Relaxed structures from a DFT study of interstitial O at the perfect screw dislocation in Ge (Fd-3m)

They can include metastable forms and reference structures, such as a clean host or a free molecule. Learned potentials proposed many of the starting structures, and made any amorphous part.

The defect in the dipole's cell (Ge576O), relaxed in r2SCAN:
577
Lattice="21.2816 -19.7002 2.0054 20.7081 19.7002 -2.014 0 0 16.0607" pbc="T T T"
Ge 30.172 10.251 -1.004
Ge 27.837 9.48 -0.774
Ge 13.868 6.903 -0.658
Ge 13.873 9.361 -0.721
Ge 25.513 6.207 -0.573
Ge 16.19 10.206 -0.582
Ge 23.176 10.286 -0.566
Ge 25.488 13.59 -0.606
Ge 18.553 6.14 -0.49
Ge 20.867 6.985 -0.482
Ge 20.857 9.444 -0.523
Ge 16.189 12.667 -0.546
Ge 23.167 12.748 -0.513
Ge 18.503 13.509 -0.471
Ge 18.583 3.682 -0.347
Ge 18.479 15.967 -0.334
Ge 20.784 16.823 -0.312
Ge 20.719 19.278 -0.055
Ge 14.187 -0.475 0.048
Ge 16.443 0.379 -0.038
Ge 40.815 0.406 0.003
Ge 5.838 0.472 0.084
Ge 30.052 0.554 0.263
Ge 25.746 -3.652 0.414
Ge 14.115 -2.939 0.372
Ge 5.715 2.921 0.373
Ge 36.074 3.625 0.4
Ge 33.759 2.758 0.524
Ge 28.058 -2.8 0.596
Ge 8.047 3.67 0.629
Ge 11.826 -6.296 0.747
Ge 11.836 -3.876 0.667
Ge 8.047 6.15 0.733
Ge 30.467 -6.973 0.885
Ge 31.353 6.973 0.877
Ge 30.466 -9.44 0.959
Ge 10.362 9.416 1.016
Ge 31.36 9.434 0.951
Ge 9.473 -6.988 1.083
Ge 10.362 6.95 1.093
Ge 32.781 -6.169 1.236
Ge 29 6.282 1.213
Ge 12.698 10.192 1.24
Ge 32.784 -3.69 1.34
Ge 28.994 3.863 1.292
Ge 26.677 10.289 1.286
Ge 26.675 12.758 1.348
Ge 7.064 -2.775 1.439
Ge 12.752 2.797 1.404
Ge 15.051 6.107 1.398
Ge 17.363 9.402 1.443
Ge 24.351 9.469 1.424
Ge 15.07 3.645 1.548
Ge 22.041 6.17 1.534
Ge 17.371 6.943 1.491
Ge 24.358 7.008 1.458
Ge 19.679 10.245 1.484
Ge 19.669 12.703 1.531
Ge 15.015 13.483 1.45
Ge 21.983 13.547 1.519
Ge 4.75 -3.642 1.563
Ge 35.115 -2.938 1.593
Ge 26.429 0.503 1.601
Ge 26.699 2.96 1.568
Ge 10.752 -0.568 1.673
Ge 19.758 2.858 1.695
Ge 22.064 3.711 1.668
Ge 21.95 16.004 1.664
Ge 34.993 -0.489 1.88
Ge 24.215 -0.382 1.865
Ge 17.537 -0.453 2.033
Ge 2.292 0.44 1.988
Ge 12.968 0.369 1.962
Ge 19.837 0.404 1.974
Ge 37.308 0.377 1.986
Ge 6.972 -0.34 2.115
Ge 20.041 -16.838 2.274
Ge 22.346 -15.982 2.297
Ge 22.251 -3.692 2.303
Ge 17.595 -2.91 2.277
Ge 24.549 -2.805 2.342
Ge 22.322 -13.524 2.433
Ge 19.957 -6.999 2.439
Ge 15.288 -3.755 2.382
Ge 37.258 2.826 2.356
Ge 4.544 3.741 2.387
Ge 17.657 -12.764 2.476
Ge 24.636 -12.682 2.511
Ge 17.649 -10.303 2.528
Ge 24.636 -10.221 2.545
Ge 19.967 -9.458 2.484
Ge 15.302 -6.212 2.523
Ge 22.271 -6.15 2.451
Ge 15.336 -13.606 2.568
Ge 26.958 -6.916 2.627
Ge 10.625 -2.894 2.613
Ge 12.987 -9.496 2.735
Ge 26.953 -9.376 2.689
Ge 12.99 -7.046 2.741
Ge 29.318 -3.649 2.74
Ge 32.543 3.637 2.66
Ge 29.297 -6.124 2.825
Ge 9.2 3.007 2.763
Ge 32.544 6.108 2.803
Ge 30.098 0.587 2.914
O 26.835 -0.53 3.021
Ge 9.101 0.597 3.047
Ge 30.176 10.265 3.018
Ge 33.983 -7.055 3.242
Ge 8.299 -6.131 3.163
Ge 30.193 2.997 3.218
Ge 11.55 6.112 3.172
Ge 8.315 -3.656 3.283
Ge 11.552 3.641 3.314
Ge 27.848 7.018 3.287
Ge 13.865 9.398 3.301
Ge 27.845 9.479 3.273
Ge 31.636 -2.892 3.37
Ge 13.873 6.932 3.364
Ge 16.19 10.214 3.434
Ge 23.172 10.278 3.446
Ge 25.484 13.577 3.396
Ge 18.546 6.131 3.522
Ge 25.529 6.193 3.463
Ge 20.862 6.977 3.53
Ge 20.854 9.436 3.488
Ge 16.182 12.673 3.469
Ge 23.165 12.738 3.497
Ge 18.496 13.517 3.546
Ge 36.287 -3.758 3.595
Ge 3.545 -2.837 3.632
Ge 16.262 2.818 3.615
Ge 25.542 3.732 3.598
Ge 38.593 -2.911 3.697
Ge 23.234 2.895 3.698
Ge 18.575 3.671 3.664
Ge 18.472 15.977 3.687
Ge 20.777 16.827 3.709
Ge 38.537 -0.453 3.938
Ge 3.378 -0.393 3.985
Ge 21.017 -0.417 4.014
Ge 16.305 0.372 3.985
Ge 23.305 0.443 3.957
Ge 33.984 0.374 4.017
Ge 40.838 0.403 3.99
Ge 20.695 19.281 3.989
Ge 13.987 -0.49 4.097
Ge 5.636 0.459 4.066
Ge 28.187 -0.47 4.183
Ge 23.522 -16.807 4.276
Ge 18.864 -16.025 4.318
Ge 18.768 -3.729 4.301
Ge 21.075 -2.873 4.274
Ge 31.77 -0.561 4.295
Ge 18.792 -6.187 4.44
Ge 25.787 -3.608 4.43
Ge 14.113 -2.939 4.386
Ge 5.712 2.922 4.391
Ge 36.068 3.647 4.428
Ge 18.835 -13.564 4.461
Ge 25.808 -13.501 4.521
Ge 21.152 -12.717 4.451
Ge 21.145 -10.255 4.494
Ge 23.465 -9.409 4.537
Ge 16.477 -7.029 4.517
Ge 23.463 -6.944 4.484
Ge 14.165 -12.788 4.625
Ge 16.48 -9.489 4.552
Ge 25.783 -6.085 4.583
Ge 11.78 -3.689 4.643
Ge 33.75 2.801 4.572
Ge 28.129 -12.687 4.696
Ge 14.165 -10.332 4.692
Ge 28.131 -10.229 4.712
Ge 11.782 -6.168 4.748
Ge 28.17 -2.892 4.71
Ge 7.991 3.859 4.685
Ge 8.001 6.279 4.765
Ge 30.47 -6.988 4.907
Ge 31.359 6.95 4.882
Ge 30.461 -9.449 4.97
Ge 10.366 9.426 5.033
Ge 31.358 9.418 4.961
Ge 9.467 -6.968 5.11
Ge 10.357 6.965 5.101
Ge 32.825 -6.299 5.237
Ge 29.045 6.15 5.244
Ge 32.842 -3.879 5.313
Ge 12.695 10.209 5.286
Ge 26.659 10.314 5.299
Ge 7.074 -2.817 5.42
Ge 29.047 3.67 5.353
Ge 15.049 6.091 5.411
Ge 24.344 9.471 5.438
Ge 26.658 12.77 5.367
Ge 12.762 2.759 5.45
Ge 22.033 6.173 5.547
Ge 17.369 6.937 5.506
Ge 24.349 7.011 5.471
Ge 17.363 9.399 5.456
Ge 19.682 10.243 5.497
Ge 19.673 12.704 5.541
Ge 15.017 13.484 5.475
Ge 21.99 13.55 5.53
Ge 4.755 -3.662 5.564
Ge 35.118 -2.94 5.606
Ge 26.719 2.913 5.614
Ge 15.078 3.623 5.566
Ge 9.069 0.55 5.686
Ge 19.752 2.859 5.707
Ge 22.058 3.715 5.681
Ge 21.961 16.011 5.675
Ge 35.192 -0.478 5.932
Ge 17.536 -0.456 5.994
Ge 6.854 -0.389 5.979
Ge 24.547 -0.393 5.975
Ge 19.819 0.404 5.958
Ge 37.448 0.377 6.01
Ge 26.87 0.476 6.016
Ge 12.85 0.324 6.125
Ge 2.287 0.437 6.056
Ge 20.047 -16.844 6.284
Ge 22.352 -15.994 6.307
Ge 22.257 -3.683 6.318
Ge 17.588 -2.91 6.281
Ge 22.327 -13.534 6.446
Ge 15.284 -3.76 6.4
Ge 24.575 -2.836 6.375
Ge 37.279 2.821 6.36
Ge 4.54 3.74 6.4
Ge 17.66 -12.753 6.495
Ge 24.641 -12.692 6.526
Ge 17.653 -10.293 6.545
Ge 19.971 -9.451 6.502
Ge 19.965 -6.991 6.458
Ge 15.302 -6.218 6.529
Ge 22.281 -6.144 6.466
Ge 15.341 -13.593 6.596
Ge 24.632 -10.234 6.56
Ge 26.951 -6.956 6.634
Ge 9.2 2.873 6.63
Ge 12.98 -9.497 6.719
Ge 26.957 -9.421 6.696
Ge 12.98 -7.036 6.705
Ge 32.509 3.636 6.711
Ge 29.318 -3.752 6.782
Ge 10.626 -3.022 6.775
Ge 32.525 6.112 6.83
Ge 29.29 -6.198 6.873
Ge 31.717 -0.624 6.947
Ge 30.173 10.251 7.026
Ge 10.721 -0.613 7.058
Ge 8.278 -6.127 7.189
Ge 31.65 -3.037 7.25
Ge 11.528 6.107 7.179
Ge 33.979 -7.034 7.308
Ge 8.275 -3.657 7.331
Ge 11.51 3.634 7.296
Ge 27.835 7.028 7.25
Ge 13.873 9.361 7.309
Ge 27.839 9.479 7.256
Ge 30.2 2.869 7.384
Ge 13.866 6.903 7.371
Ge 16.189 10.207 7.448
Ge 25.487 13.59 7.424
Ge 18.553 6.14 7.539
Ge 25.522 6.196 7.468
Ge 20.867 6.985 7.547
Ge 20.857 9.445 7.506
Ge 23.175 10.287 7.461
Ge 16.189 12.667 7.485
Ge 23.167 12.749 7.515
Ge 36.283 -3.759 7.61
Ge 3.566 -2.841 7.637
Ge 16.279 2.826 7.64
Ge 25.533 3.739 7.608
Ge 18.503 13.51 7.559
Ge 38.585 -2.909 7.723
Ge 23.227 2.89 7.703
Ge 18.585 3.682 7.681
Ge 18.478 15.968 7.697
Ge 20.783 16.824 7.719
Ge 33.848 0.318 7.879
Ge 23.291 0.431 7.92
Ge 38.534 -0.456 8.007
Ge 3.519 -0.392 8.007
Ge 20.985 -0.42 7.996
Ge 16.445 0.38 7.989
Ge 40.814 0.406 8.035
Ge 20.719 19.279 7.976
Ge 14.187 -0.475 8.075
Ge 27.863 -0.4 8.107
Ge 5.837 0.471 8.115
Ge 23.515 -16.806 8.302
Ge 18.874 -16.02 8.328
Ge 18.759 -3.724 8.311
Ge 21.067 -2.874 8.284
Ge 30.08 0.545 8.339
Ge 25.757 -3.668 8.448
Ge 14.115 -2.939 8.401
Ge 5.714 2.92 8.404
Ge 36.074 3.623 8.43
Ge 18.841 -13.563 8.473
Ge 25.809 -13.502 8.546
Ge 21.155 -12.719 8.462
Ge 21.145 -10.261 8.507
Ge 16.468 -7.029 8.534
Ge 23.453 -6.96 8.5
Ge 18.784 -6.185 8.453
Ge 14.149 -12.775 8.645
Ge 16.475 -9.489 8.568
Ge 23.461 -9.419 8.551
Ge 25.775 -6.129 8.6
Ge 28.079 -2.835 8.631
Ge 33.76 2.754 8.554
Ge 14.147 -10.307 8.706
Ge 11.836 -3.876 8.696
Ge 8.046 3.669 8.66
Ge 28.122 -12.668 8.764
Ge 28.126 -10.215 8.761
Ge 11.827 -6.296 8.777
Ge 8.046 6.148 8.765
Ge 30.477 -7.007 8.939
Ge 31.35 6.969 8.908
Ge 30.47 -9.464 9.002
Ge 31.359 9.431 8.982
Ge 9.473 -6.988 9.114
Ge 10.363 6.942 9.129
Ge 10.365 9.406 9.056
Ge 28.996 6.276 9.245
Ge 32.784 -6.178 9.271
Ge 28.985 3.855 9.326
Ge 12.7 10.188 9.273
Ge 26.677 10.29 9.315
Ge 32.789 -3.697 9.379
Ge 12.749 2.798 9.432
Ge 15.049 6.107 9.427
Ge 26.675 12.758 9.377
Ge 7.063 -2.775 9.469
Ge 17.369 6.944 9.519
Ge 24.354 7.017 9.483
Ge 17.362 9.403 9.472
Ge 24.349 9.475 9.451
Ge 19.678 10.247 9.512
Ge 15.016 13.482 9.482
Ge 21.982 13.548 9.548
Ge 4.749 -3.641 9.593
Ge 35.117 -2.941 9.627
Ge 26.705 2.917 9.618
Ge 15.067 3.646 9.575
Ge 22.04 6.17 9.561
Ge 19.669 12.705 9.56
Ge 10.747 -0.569 9.697
Ge 19.757 2.859 9.724
Ge 22.064 3.709 9.696
Ge 21.95 16.005 9.694
Ge 34.986 -0.491 9.911
Ge 24.368 -0.4 10.002
Ge 2.292 0.44 10.019
Ge 12.962 0.369 9.985
Ge 19.838 0.404 9.996
Ge 37.304 0.375 10.017
Ge 26.626 0.455 9.977
Ge 17.536 -0.453 10.057
Ge 6.972 -0.341 10.146
Ge 20.04 -16.839 10.304
Ge 22.346 -15.984 10.327
Ge 22.237 -3.698 10.331
Ge 17.595 -2.91 10.304
Ge 15.287 -3.755 10.411
Ge 24.542 -2.843 10.379
Ge 37.258 2.823 10.386
Ge 4.544 3.741 10.418
Ge 22.321 -13.525 10.464
Ge 17.657 -12.765 10.506
Ge 24.636 -12.685 10.541
Ge 19.966 -9.46 10.514
Ge 19.956 -7 10.469
Ge 22.27 -6.156 10.481
Ge 15.336 -13.608 10.599
Ge 17.648 -10.304 10.558
Ge 24.634 -10.224 10.576
Ge 15.302 -6.212 10.552
Ge 10.624 -2.893 10.642
Ge 26.951 -9.382 10.721
Ge 26.957 -6.924 10.659
Ge 32.547 3.639 10.691
Ge 12.986 -9.497 10.765
Ge 12.989 -7.047 10.771
Ge 29.315 -3.664 10.76
Ge 9.2 3.006 10.794
Ge 32.545 6.109 10.833
Ge 29.298 -6.137 10.865
Ge 30.105 0.595 10.972
Ge 30.175 10.265 11.047
Ge 9.101 0.596 11.077
Ge 8.299 -6.131 11.193
Ge 30.196 3.005 11.248
Ge 11.551 6.108 11.206
Ge 33.986 -7.058 11.276
Ge 8.315 -3.656 11.312
Ge 11.553 3.638 11.347
Ge 27.843 7.021 11.315
Ge 13.867 9.396 11.333
Ge 27.844 9.481 11.302
Ge 31.627 -2.897 11.403
Ge 13.874 6.93 11.395
Ge 25.484 13.578 11.426
Ge 18.542 6.133 11.55
Ge 25.519 6.207 11.487
Ge 20.852 9.44 11.516
Ge 16.192 10.214 11.465
Ge 23.17 10.282 11.474
Ge 16.184 12.672 11.501
Ge 23.164 12.741 11.526
Ge 36.287 -3.76 11.63
Ge 16.256 2.819 11.641
Ge 25.533 3.75 11.613
Ge 20.858 6.982 11.554
Ge 18.498 13.517 11.577
Ge 38.592 -2.912 11.729
Ge 3.545 -2.837 11.662
Ge 23.229 2.896 11.726
Ge 18.567 3.674 11.688
Ge 18.474 15.977 11.717
Ge 20.778 16.827 11.739
Ge 27.974 -0.35 11.89
Ge 38.536 -0.454 11.968
Ge 3.379 -0.393 12.016
Ge 20.99 -0.421 12.037
Ge 16.287 0.371 12
Ge 23.272 0.439 11.99
Ge 33.969 0.37 12.046
Ge 40.837 0.403 12.021
Ge 20.695 19.281 12.019
Ge 13.974 -0.492 12.119
Ge 5.636 0.459 12.097
Ge 23.522 -16.807 12.307
Ge 18.863 -16.027 12.348
Ge 18.762 -3.732 12.33
Ge 21.066 -2.875 12.305
Ge 31.756 -0.573 12.342
Ge 14.11 -2.939 12.414
Ge 5.712 2.922 12.421
Ge 18.834 -13.567 12.492
Ge 21.15 -12.72 12.482
Ge 21.142 -10.259 12.525
Ge 16.475 -7.03 12.548
Ge 23.454 -6.953 12.516
Ge 18.79 -6.19 12.47
Ge 25.744 -3.638 12.457
Ge 36.069 3.645 12.459
Ge 25.808 -13.502 12.552
Ge 16.48 -9.489 12.582
Ge 23.461 -9.415 12.568
Ge 25.775 -6.107 12.617
Ge 28.062 -2.78 12.602
Ge 33.751 2.799 12.602
Ge 14.166 -12.788 12.655
Ge 28.129 -12.687 12.728
Ge 14.164 -10.332 12.722
Ge 28.13 -10.23 12.745
Ge 11.778 -3.689 12.672
Ge 7.991 3.859 12.716
Ge 11.781 -6.168 12.778
Ge 8.002 6.279 12.796
Ge 30.469 -6.989 12.941
Ge 31.357 6.951 12.912
Ge 30.46 -9.45 13.005
Ge 31.356 9.418 12.991
Ge 9.466 -6.968 13.14
Ge 10.357 6.965 13.133
Ge 10.366 9.426 13.065
Ge 32.824 -6.3 13.268
Ge 32.832 -3.88 13.349
Ge 29.041 6.154 13.272
Ge 12.695 10.21 13.317
Ge 26.659 10.316 13.329
Ge 7.075 -2.817 13.45
Ge 29.039 3.677 13.376
Ge 15.05 6.09 13.442
Ge 26.658 12.771 13.397
Ge 12.763 2.757 13.482
Ge 17.37 6.937 13.537
Ge 24.341 7.022 13.495
Ge 17.364 9.399 13.487
Ge 24.341 9.479 13.466
Ge 19.682 10.243 13.527
Ge 15.018 13.484 13.505
Ge 4.756 -3.662 13.594
Ge 35.111 -2.94 13.638
Ge 26.704 2.93 13.623
Ge 15.079 3.622 13.597
Ge 22.026 6.182 13.57
Ge 19.674 12.704 13.572
Ge 21.991 13.55 13.562
Ge 9.071 0.55 13.718
Ge 19.739 2.863 13.731
Ge 22.044 3.727 13.697
Ge 21.962 16.01 13.705
Ge 26.82 0.48 13.874
Ge 17.498 -0.46 14.01
Ge 35.187 -0.477 13.96
Ge 6.856 -0.388 14.009
Ge 24.494 -0.385 14
Ge 19.767 0.405 13.961
Ge 37.444 0.376 14.04
Ge 2.288 0.437 14.087
Ge 12.851 0.323 14.156
Ge 20.047 -16.843 14.315
Ge 22.353 -15.993 14.338
Ge 17.581 -2.912 14.309
Ge 15.279 -3.763 14.429
Ge 22.244 -3.685 14.35
Ge 24.555 -2.829 14.403
Ge 37.278 2.821 14.391
Ge 4.541 3.741 14.431
Ge 22.327 -13.533 14.477
Ge 17.659 -12.754 14.525
Ge 19.97 -9.452 14.533
Ge 19.961 -6.993 14.489
Ge 22.277 -6.146 14.499
Ge 15.34 -13.594 14.626
Ge 24.642 -12.69 14.556
Ge 17.652 -10.294 14.576
Ge 24.634 -10.231 14.591
Ge 15.299 -6.22 14.559
Ge 12.979 -9.497 14.749
Ge 26.959 -9.414 14.728
Ge 12.978 -7.037 14.735
Ge 26.951 -6.947 14.667
Ge 9.201 2.873 14.661
Ge 32.512 3.639 14.738
Ge 29.267 -3.658 14.752
Ge 10.627 -3.022 14.807
Ge 29.276 -6.131 14.87
Ge 32.525 6.114 14.859
Ge 31.725 -0.616 14.98
Ge 10.723 -0.613 15.092
Ge 8.278 -6.126 15.219
Ge 11.53 6.106 15.21
Ge 33.979 -7.033 15.339
Ge 31.625 -3.026 15.273
Ge 11.512 3.633 15.328
Ge 27.832 7.029 15.28
Ge 8.276 -3.657 15.362
Ge 30.2 2.884 15.403
Ge 36.283 -3.758 15.639
Ge 25.52 3.754 15.622
Ge 3.567 -2.841 15.668
Ge 16.279 2.826 15.671
Ge 23.206 2.909 15.717
Ge 38.586 -2.909 15.753
Ge 33.852 0.323 15.914
Ge 23.163 0.452 15.883
Ge 38.534 -0.456 16.035
Ge 3.52 -0.392 16.037
Ge 20.898 -0.428 15.992
Ge 27.858 -0.395 15.959
Ge 23.515 -16.805 16.333
Ge 18.752 -3.728 16.342
Ge 21.057 -2.876 16.317
Ge 18.874 -16.02 16.359
Ge 18.841 -13.563 16.503
Ge 21.155 -12.718 16.492
Ge 21.145 -10.26 16.538
Ge 23.454 -6.956 16.532
Ge 18.78 -6.187 16.484
Ge 25.81 -13.5 16.576
Ge 16.474 -9.49 16.599
Ge 23.462 -9.416 16.581
Ge 16.465 -7.031 16.565
Ge 25.773 -6.117 16.631
Ge 14.15 -12.774 16.674
Ge 14.147 -10.306 16.736
Ge 28.124 -12.664 16.794
Ge 28.128 -10.21 16.79
